Simulation summary

When Al2Rb3As3 [P21/m, no. 11] is calculated with r²SCAN+rVV10, the nearest-neighbour Al–As distance is 2.44 Å and the nearest-neighbour Rb–As distance is 3.37 Å.
When Co2Ni5Ir [Immm] is calculated with r2SCAN, the nearest-neighbour Co–Ni distance is 2.34 Å and the first-neighbor distance r(Ir–Ir) is 2.49 Å.
When ErTb3K4Se8 [R-3m, no. 166] is calculated with r²SCAN+rVV10, the nearest-neighbour Er–Se distance is 2.86 Å, the nearest-neighbour Tb–Se distance is 2.88 Å and the nearest-neighbour K–Se distance is 3.26 Å.
When CuLiP4O12 [Cc, no. 9] is calculated with r2SCAN, the nearest-neighbour P–O distance is 1.46 Å, the nearest-neighbour Cu–O distance is 1.84 Å and the nearest-neighbour Li–O distance is 1.90 Å.
We ran r2SCAN on SnMnAc2S6 [P21/c, no. 14] and found that its nearest-neighbour Mn–S distance is 2.49 Å, its nearest-neighbour Sn–S distance is 2.54 Å and its nearest-neighbour Ac–S distance is 3.00 Å.
We ran r²SCAN+U on VMgAs2O7 [P21/c, no. 14] and found that its nearest-neighbour V–O distance is 1.63 Å, its nearest-neighbour As–O distance is 1.68 Å and its nearest-neighbour Mg–O distance is 2.01 Å.
When CoInAs [Pmn21] is calculated with r2SCAN, the nearest-neighbour Co–As distance is 2.23 Å and the nearest-neighbour Co–In distance is 2.57 Å.
We ran r2SCAN on Mo4NbTi [Cmmm, no. 65] and found that its first-neighbor distance r(Mo–Mo) is 2.68 Å, its nearest-neighbour Ti–Mo distance is 2.77 Å and its nearest-neighbour Nb–Mo distance is 2.78 Å.
When C8H20Br2N2 [P21/c] is calculated with r²SCAN+rVV10, the nearest-neighbour C–H distance is 1.09 Å, the nearest-neighbour C–N distance is 1.50 Å and the nearest-neighbour H–Br distance is 2.71 Å.
We ran r2SCAN on A15 W3Si and found that its first-neighbor distance r(W–W) is 2.46 Å and its nearest-neighbour W–Si distance is 2.75 Å.
When AuHgAg2F8 [P-1, no. 2] is calculated with r2SCAN, the nearest-neighbour Au–F distance is 1.95 Å, the nearest-neighbour Ag–F distance is 2.17 Å and the nearest-neighbour Hg–F distance is 2.23 Å.
When Gd3Te2Se2 [C2/m, no. 12] is calculated with r²SCAN+rVV10, the nearest-neighbour Gd–Se distance is 2.84 Å and the nearest-neighbour Gd–Te distance is 3.09 Å.
We ran r2SCAN on GaInBa [P-6m2, no. 187] and found that its nearest-neighbour In–Ga distance is 2.69 Å and its nearest-neighbour Ba–In distance is 3.75 Å.
We ran r2SCAN on Au2PtMg3 [P4/mmm, no. 123] and found that its nearest-neighbour Mg–Pt distance is 2.73 Å and its nearest-neighbour Mg–Au distance is 2.83 Å.
We ran r2SCAN on Ni6LaAs4 [P-6m2, no. 187] and found that its nearest-neighbour Ni–As distance is 2.37 Å and its nearest-neighbour La–As distance is 2.98 Å.
When Sr2SiS4 [Ama2] is calculated with r²SCAN+rVV10, the nearest-neighbour Si–S distance is 2.13 Å and the nearest-neighbour Sr–S distance is 2.83 Å.
When MnZn2K2S4 [C2/m, no. 12] is calculated with r2SCAN, the nearest-neighbour Zn–S distance is 2.28 Å, the nearest-neighbour Mn–S distance is 2.57 Å and the nearest-neighbour K–S distance is 3.26 Å.
When Al2MnNb [P4/mmm, no. 123] is calculated with r2SCAN, the nearest-neighbour Mn–Al distance is 2.79 Å and the nearest-neighbour Nb–Al distance is 2.79 Å.
When SnMnCs2O4 [I-4, no. 82] is calculated with r²SCAN+U, the nearest-neighbour Sn–O distance is 1.96 Å, the nearest-neighbour Mn–O distance is 2.04 Å and the nearest-neighbour Cs–O distance is 3.03 Å.
When ordered Hf0.25Ti0.75Zn [P4/mmm, no. 123] is calculated with r2SCAN, the nearest-neighbour Ti–Zn distance is 2.70 Å and the nearest-neighbour Hf–Zn distance is 2.84 Å.
When In3Pt4Y2Si [P-4m2, no. 115] is calculated with r2SCAN, the nearest-neighbour Pt–In distance is 2.60 Å, the nearest-neighbour Pt–Si distance is 2.60 Å and the nearest-neighbour Y–Pt distance is 3.18 Å.
When IrCuCa2O6 [P-1, no. 2] is calculated with r²SCAN+U, the nearest-neighbour Cu–O distance is 1.92 Å, the nearest-neighbour Ir–O distance is 1.92 Å and the nearest-neighbour Ca–O distance is 2.30 Å.
We ran r2SCAN on Pt3Fe13 [Amm2, no. 38] and found that its first-neighbor distance r(Fe–Fe) is 2.43 Å and its nearest-neighbour Fe–Pt distance is 2.50 Å.
We ran r2SCAN on AlIr2Mg3Li2 [P-4m2, no. 115] and found that its nearest-neighbour Ir–Al distance is 2.63 Å, its nearest-neighbour Mg–Ir distance is 2.63 Å and its nearest-neighbour Li–Mg distance is 2.67 Å.
We ran r2SCAN on BaMgAu2Si2 [P-3m1] and found that its nearest-neighbour Au–Si distance is 2.53 Å, its nearest-neighbour Mg–Au distance is 2.86 Å and its nearest-neighbour Ba–Si distance is 3.44 Å.
We ran r2SCAN on Zn4Pd3 [R-3m, no. 166] and found that its nearest-neighbour Pd–Zn distance is 2.52 Å.
We ran r²SCAN+rVV10 on CsTiSe3 [P-1] and found that its nearest-neighbour Ti–Se distance is 2.40 Å, its first-neighbor distance r(Se–Se) is 2.43 Å and its nearest-neighbour Cs–Se distance is 3.59 Å.
We ran r2SCAN on Sc2Rh4Pt2B [I4/mmm] and found that its nearest-neighbour Rh–B distance is 2.06 Å, its nearest-neighbour Pt–B distance is 2.07 Å and its nearest-neighbour Sc–Rh distance is 2.83 Å.
We ran r2SCAN on ZnAu2Pd6 [C2/m, no. 12] and found that its first-neighbor distance r(Pd–Pd) is 2.69 Å, its nearest-neighbour Pd–Zn distance is 2.69 Å and its nearest-neighbour Pd–Au distance is 2.79 Å.
We ran r2SCAN on RhCa4P [P4/mmm, no. 123] and found that its nearest-neighbour Ca–Rh distance is 2.96 Å and its nearest-neighbour Ca–P distance is 3.01 Å.
We ran r2SCAN on Ni14TaSi [P4/mmm, no. 123] and found that its first-neighbor distance r(Ni–Ni) is 2.44 Å, its nearest-neighbour Ni–Si distance is 2.48 Å and its nearest-neighbour Ta–Ni distance is 2.50 Å.
We ran r²SCAN+rVV10 on SrLa2Te3 [Immm] and found that its nearest-neighbour La–Te distance is 3.24 Å and its nearest-neighbour Sr–Te distance is 3.26 Å.